Simulation summary

Within DD-PBE0 on HSE06 geometries, a substitutional Ag impurity at the Si site (AgSi) in beta-Si3N4 (charge +1, spin 2, about Cs symmetry, nucleus: Si with 4 N at 1.71 to 1.76 Å, 1.76 Å from the atom with the most spin, the higher in axial coupling's size of 2 such) (remark: the ground state is unsure; the isotropic part lacks core polarization) is found to have an isotropic hyperfine interaction with the ²⁹Si nucleus of 7.67 MHz and a ²⁹Si dipolar hyperfine coupling T (A∥ = a_iso + 2T) of -0.23 MHz.

Within PBEsol on rescaled r2SCAN geometries, a free-standing (0001) slab, 0.5 nm thick, of Al3Cu2 (P-3m1, trigonal) (5 atomic layers thick, Al surface and Cu subsurface layers on each side, 0.95 Å apart before relaxation) is found to have a density of states at the Fermi level of 0.460 states/(eV atom).

Within LAK on r2SCAN geometries, a Zn atom (bonded to 4 O at 1.91 to 2.16 Å) in amorphous In-Ga-Zn oxide (In:Ga:Zn = 2:1:3) (defect-free, quenched sample 5) (remark: such values missed their lab check; a learned potential made the glass) is found to have a QCC C_Q for Zn-67 of 33.8 MHz.

Al on Y's site next to Ge on Y's site in cubic Y2O3 (Ia-3) (charge 0, spin 1/2, on the Y site with 6 O at a mean 2.28 Å and the Y site with 6 O at a mean 2.28 Å, about C1 symmetry, nucleus: O with 1 Ge at 1.82 Å and 2 Y at 2.25 to 2.32 Å, 1.82 Å from the atom with the most spin) was studied in HSE06 hybrid DFT (remark: this charge is never the stable one), where its principal component of A(¹⁷O) with the smallest absolute value equals -29.9 MHz, its intermediate-magnitude principal value of the ¹⁷O hyperfine tensor equals -30.0 MHz, its ¹⁷O A-tensor eigenvalue of largest magnitude equals -74.1 MHz and its A_iso^core(¹⁷O) equals 11.4 MHz.

Within HSE06 hybrid DFT, a substitutional Ru impurity at the Zr site (RuZr) in baddeleyite (ZrO2) (charge -1, spin 1/2, about C1 symmetry, nucleus: Zr with 7 O at 2.05 to 2.27 Å, 3.17 Å from the atom with the most spin) is found to have a spin-up minus spin-down electron count in the atom's Voronoi cell of 0.001 electrons and an integrated s spin density inside the atomic PAW sphere of 0.002 electrons.

Mg/Zr co-substituted wurtzite AlN with cation-site fractions of 16.7% Mg and 16.7% Zr (biaxially strained (+2%) (0001) film, single Al32Mg8Zr8N48 SQS, coherent polarization reversal through the layered hexagonal phase) was studied in HSE06 on r2SCAN+rVV10 geometries, where its theoretical VBM–CBM gap (at the transition state) equals 1.7 eV.

Within r2SCAN ΔSCF on r2SCAN+rVV10 geometries, a Cl atom (bonded to Si, and to Hf of the surface; one of 2 alike) of intact adsorbed SiMe2Cl2 on a-HfO2 functionalized with OH at 6.7 groups/nm² (areal coverage of 0.84 per square nanometer) (remark: not checked against measurements; one small patch, and a learned potential made the glass; at best metastable, as a reacted form is lower; a bond of the surface opens) is found to have a core-level Cl 2p3/2 binding-energy shift (relative to Cl bonded to Si in gaseous SiMe2Cl2) of -2.89 eV, an initial-state part of the Cl 2p3/2 shift (relative to Cl bonded to Si in gaseous SiMe2Cl2) of -1.27 eV and a final-state (screening) part of the Cl 2p3/2 shift (relative to Cl bonded to Si in gaseous SiMe2Cl2) of -1.62 eV.

Within r2SCAN meta-GGA, interstitial H (charge +1) in a-InZnO (In:Zn = 5:1) (remark: not checked against measurements; a learned potential made the glass; with the core hole its sign may differ; some sites include a lasting rearrangement of the glass) is found to have a 1σ spread over 28 sites of the initial-state O 1s core-level shift, site-averaged over non-hydroxyl O atoms within 4 Å of the defect, relative to those atoms without the defect of 0.07 eV.

Within LAK on r2SCAN geometries, a Ga atom (bonded to 5 O; 3.73 Å from the defect) at interstitial H (charge +1; as a hydroxyl; nearest metals In at 2.6 Å, In at 2.6 Å, In at 2.6 Å, Zn at 2.7 Å and Zn at 3.0 Å) in a-InGaZnO4 model prepared by cooling at 3 K/ps (remark: such values missed their lab check; a learned potential made the glass) is found to have a quadrupole interaction constant C_Q of the ⁷¹Ga nucleus of -6.3 MHz.

Within PBEsol ΔSCF on r2SCAN+rVV10 geometries, an S atom (bonded to H and C, and to 2 Rh of the surface) of intact adsorbed MeSH on bare Rh(111) (coverage 1.01 per nm²) (remark: its lab check passed, but had no case like this; at best metastable, as a reacted form is lower) is found to have a BE(S 2p3/2) relative to the Fermi edge with single-line experimental calibration of 164.11 eV.

Within PBE0-D3(BJ) on r2SCAN+rVV10 geometries, the reaction Si-O + NH3 → Si-NH2 + H-O of one molecule with one Si-O bond in densified vitreous SiO2 (representative scissile bond of 1.61 Å, attacked Si center 4-fold coordinated by O, departing O 2-fold by Si with a bond angle of 148°) (remark: the glass is a bond-switching model; a higher saddle may lie on the way) is found to have a theoretical band gap Eg at Γ for the transition structure of 7.01 eV.

the reactant complex of the gas-phase reaction CoCp(CO)2 + Si(OH)(OSiH3)3 → Co(OH)(CO)2 + Si(OSiH3)3(cyclo[CHCHCHCHCH]) (singlet; second reactant: a molecular model of a lone silanol; surface modeled: silica) was studied in r2SCAN-D4//ωB97X-D3(BJ) (remark: not checked against measurements), where its enthalpy relative to the separated reactants at 298 K equals -34.1 kJ/mol.

A substitutional Te dopant neighboring an O interstitial defect (Te_Si–O_i) in diamond cubic Si (Fd-3m, cubic) (charge +1, spin 1/2, about Cs symmetry, nucleus: Si with 3 Si at 2.33 to 2.34 Å and 1 Te at 2.58 Å, 4.44 Å from the atom with the most spin) was studied in HSE06 hybrid DFT (remark: probably depends on the cell's size; the isotropic part lacks core polarization), where its smallest-magnitude principal value of the ²⁹Si hyperfine tensor equals -0.53 MHz, its ²⁹Si hyperfine parameter A2 (principal values ordered by magnitude) equals -0.80 MHz and its largest-magnitude principal component of A(²⁹Si) equals -22.0 MHz.

The reaction GeH3Cl(g) → GeH3* + Cl* (dissociative adsorption; GeH3 goes to the Ge rest atom and Cl to the Ge adatom) at an adatom and the nearest rest atom (bare Ge and bare Ge) on adatom-reconstructed clean Ge(111)-2×2 (periodic surface cell, 1.66 nm²) was studied in transition-state theory on HSE06-D3(BJ)//r2SCAN+rVV10 (remark: r2SCAN+rVV10 missed its lab check on barriers), where its log rate (base 10, s⁻¹ per free site) with the gas at 1 Torr as the initial state, at 300 °C equals 3.7, its log rate (base 10, s⁻¹ per free site) with the gas at 1 Torr as the initial state, at 400 °C equals 3.4, its log rate (base 10, s⁻¹ per free site) with the gas at 1 Torr as the initial state, at 500 °C equals 3.2, its common logarithm of the rate constant in s⁻¹ for the adsorbed reactant to cross the barrier at 300 °C equals 9.6, its common logarithm of the rate constant in s⁻¹ for the adsorbed reactant to cross the barrier at 400 °C equals 9.8 and its common logarithm of the rate constant in s⁻¹ for the adsorbed reactant to cross the barrier at 500 °C equals 10.0.

Within binary-encounter-Bethe (BEB) theory on G0W0 levels//ωB97X-D3(BJ), gaseous CClI2 (name: chlorodiiodomethyl radical) (remark: not checked against measurements) is found to have a total ionisation cross section σ_ion for 70 eV electrons of 16.1 Å², a total ionisation cross section σ_ion for 100 eV electrons of 14.9 Å², a total ionisation cross section σ_ion for 200 eV electrons of 11.0 Å², a total ionisation cross section σ_ion for 500 eV electrons of 6.11 Å² and a total ionisation cross section σ_ion for 1000 eV electrons of 3.61 Å².

Within HSE06 ΔSCF on r2SCAN+rVV10 geometries, an In atom (in C2H6In; bonded to 2 C, and to O and F of the surface) of reacted InMe3 (split into C2H6In (on F and O) and CH3 (on Zn)) on fluorinated wurtzite ZnO(10-10), with 11.9 F per nm² (coverage 0.75 per nm²) (remark: not checked against measurements; the surface is metastable, as it has a lower form; other products may be lower) is found to have a ΔBE(In 3d5/2) vs. In bonded to 3 C in InMe3(g) of 0.93 eV.